Simulation summary

Q: What does r²SCAN+rVV10 give for the F-43m indium phosphide (110)/F-43m gallium arsenide (110) interface?
A: The separation work is 1.74 J/m², the shortest cross-interface distance d_min is 2.35 Å and the interface dipole is -0.05 eV.